Computed values

According to DFT (PBE), CuAlTi2O6 [R3, No. 146] (ε = -3% along [1-100], all other strain components zero) has a mean distance to the nearest neighbour of 1.890 Å, a shortest distance from Al to its first shell of neighbours of 1.885 Å and a longest distance from Al to its first shell of neighbours of 1.977 Å.